Computed values

| crystal | system | theory | remark | result |
|---|---|---|---|---|
| amorphous In-Ga-Zn oxide (In:Ga:Zn = 3:2:1) | O atom (bonded to 1 In and 2 Ga; 3.90 Å from the defect) at interstitial H (charge +1; as a hydroxyl; nearest metals In at 2.6 Å, In at 2.7 Å, In at 2.7 Å, Ga at 2.8 Å and In at 3.0 Å) | LAK on r²SCAN geometries | such values missed their lab check; a learned potential made the glass | quadrupole coupling C_Q of ¹⁷O 5.22 MHz |
| reaction Rh(MeCp)(chd)* → Rh(cyclo[CH2CHCHCHCHCH])(MeCp)* + H* on Rh(111) precovered with 7.6 O per nm² | 1.57 nm² cell, chd: 1,3-cyclohexadiene | r²SCAN+rVV10//rev-vdW-DF2 | the same calculation in rev-vdW-DF2 missed its lab check on clean surfaces' barriers; the layer has a lower arrangement that the search missed; the layer rearranges into a higher form than its reference, and a lower one may exist; the search may have missed a lower arrangement of the layer; the slab's lower magnetic state isn't used; it binds differently on the clean surface | energy of the transition state less that on the clean surface, both relative to the gas 0.19 eV |
| fluorinated alpha-Al2O3(0001), 10.2 F/nm² | reaction Al* + F* + HI(g) → AlI* + HF(g) at a top Al atom (originally bonded to 3 F and 3 O), rebuilt surface structure, A_cell = 1.37 nm² | rev-vdW-DF2//r²SCAN+rVV10 | not checked against measurements; the surface has many rebuilt forms, and lower ones may exist | reaction energy of the ligand's uptake 0.01 eV |
| m-HfO2 | Fe interstitial defect (Fe_i), most favourable atomic arrangement for each defect charge | hybrid DFT (HSE06) | not checked against measurements | transition level above valence band (+2/+1) 3.45 eV; pressure coefficient of the transition level's height above the valence band (+2/+1) -3 meV/GPa; pressure coefficient of the transition level's depth below the conduction band (+2/+1) 4 meV/GPa |
| H2O2-mediated Zr–O bond scission in the ZrO2 model cluster Zr(OH)2F-OZr(OH)3 in water without cleavage of the etchant's O–O bond | 1 M etchant, 3 more waters treated explicitly, bond from the metal to the incoming group forms first | PBE0-D3(BJ)/SMD//B3LYP-D4 | this method missed its lab check; in ωB97M-V/SMD it lies below a neighboring minimum, so is no barrier from that side; includes the metal's uptake of water; the metal may hold too few waters; forms with a further bridge, which can be much lower, were left out | Gibbs energy of the third transition state relative to the separated reactants (H transfer, 25 °C) -71.7 kJ/mol |
| amorphous In-Ga-Zn oxide (In:Ga:Zn = 3:1:1) | O atom (neighbours In at 2.15 Å (which has 6 O), In at 2.15 Å (5 O), In at 2.21 Å (6 O), In at 2.38 Å (4 O); 3.65 Å from the defect) at an O vacancy holding one H (charge 0; as H on metal; the missing O was bonded to 2 In and 2 Zn; nearest metals Zn at 1.9 Å, In at 2.3 Å, In at 2.3 Å, Zn at 2.5 Å and Zn at 3.1 Å) | LAK on r²SCAN geometries | not checked against measurements; a learned potential made the glass; it may ionize in a larger cell; this form is never the stable one in HSE06 | isotropic ¹⁷O hyperfine coupling -48.6 MHz; principal ¹⁷O hyperfine value (smallest in size) -43.3 MHz; principal ¹⁷O hyperfine value (middle in size) -43.4 MHz; principal ¹⁷O hyperfine value (largest in size) -59.1 MHz |
| added chlorine atom in amorphous W64B20N16 | in one cell, at the most stable site, with nearby atoms W 2.43, W 2.43, W 2.44, W 2.54, N 2.72, N 2.76, W 2.84 Å away, without zero-point energy | RPBE on rescaled r²SCAN geometries | not checked against measurements; a most stable site has a host atom moved to another place, and a lower one may have been missed; a learned potential made the glass | solution energy at the most stable site (per atom, from Cl2 gas) 1.62 eV |
| m-ZrO2 | H interstitial defect complexed with Sc substituting for Zr (H_i–Sc_Zr), charge -1, spin 1/2, about C1 symmetry, nucleus: Zr with 7 O at 2.09 to 2.26 Å, 3.35 Å from the atom with the most spin | DD-PBE0 on HSE06 geometries | not checked against measurements; this charge is never the stable one | quadrupole coupling eQVzz/h of ⁹¹Zr -18.8 MHz |